Calculated properties

At the SevenNet-l3i5 (machine-learned potential) level, Pt4AlGa (Pmc21) shows a shear modulus (Hill average) of 38.33 GPa, a Young's modulus (Hill average) of 107.9 GPa, a highest zone-centre vibration of the computed cell of 387.3 cm⁻¹, a Poisson's ratio (Hill average) of 0.408, a longitudinal speed of sound in a polycrystal of 3.927 km/s and a transverse speed of sound in a polycrystal of 1.551 km/s.

At the SevenNet-0 (machine-learned potential) level, F₆KLiRh (P312) shows a shear modulus (Hill average) of 10.79 GPa, a Young's modulus (Hill average) of 28.46 GPa, an elastic constant C11 of 44.86 GPa, an elastic constant C12 of 23.70 GPa, an elastic constant C13 of 17.19 GPa and an elastic constant C33 of 34.25 GPa.

At the PET-OMat-S (machine-learned potential) level, As₂HfP₂Zr₅ (Cm) shows a shear modulus (Hill average) of 42.84 GPa, a Young's modulus (Hill average) of 115.0 GPa, a highest zone-centre vibration of the computed cell of 334.1 cm⁻¹, an energy of mixing from Hf3PAs and Zr3PAs in the Cmcm structure of 3.398 meV/atom, a Poisson's ratio (Hill average) of 0.342 and a longitudinal speed of sound in a polycrystal of 5.061 km/s.

At the PET-OMat-S (machine-learned potential) level, MoTaW₂ (Immm) shows a shear modulus (Hill average) of 107.2 GPa, a Young's modulus (Hill average) of 283.0 GPa, a Poisson's ratio (Hill average) of 0.319, a longitudinal speed of sound in a polycrystal of 4.992 km/s, a transverse speed of sound in a polycrystal of 2.572 km/s and an elastic Debye temperature of 336.8 K.

At the PET-OMAD-S (machine-learned potential) level, Al₂Lu₅NSc (I4mm) shows a shear modulus (Hill average) of 39.63 GPa, a Young's modulus (Hill average) of 100.6 GPa, a highest zone-centre vibration of the computed cell of 433.2 cm⁻¹, an energy of mixing from Sc6Al2N and Lu6Al2N in the Fm-3m structure of 16.42 meV/atom, a Poisson's ratio (Hill average) of 0.269 and a longitudinal speed of sound in a polycrystal of 3.822 km/s.

At the SevenNet-0 (machine-learned potential) level, Mo₂Ta₃W (P4/mmm) shows a shear modulus (Hill average) of 41.90 GPa, a Young's modulus (Hill average) of 118.8 GPa, an elastic constant C11 of 300.1 GPa, an elastic constant C12 of 208.8 GPa, an elastic constant C13 of 207.8 GPa and an elastic constant C33 of 298.3 GPa.

At the EAM (force field) level, Ag₃Au₂ (R-3m) shows a shear modulus (Hill average) of 33.09 GPa, a Young's modulus (Hill average) of 91.06 GPa, an elastic constant C11 of 187.1 GPa, an elastic constant C12 of 106.0 GPa, an elastic constant C13 of 84.96 GPa and an elastic constant C33 of 177.2 GPa.

According to SevenNet-l3i5 (machine-learned potential), Sc3PdGaSn (I4/mmm) has a shear modulus (Hill average) of 16.49 GPa, a Young's modulus (Hill average) of 46.21 GPa, a highest zone-centre vibration of the computed cell of 220.4 cm⁻¹, an energy of mixing from Sc3PdGa2 and Sc3PdSn2 in the P4/mmm structure of 2.757 meV/atom, a Poisson's ratio (Hill average) of 0.401 and a longitudinal speed of sound in a polycrystal of 4.116 km/s.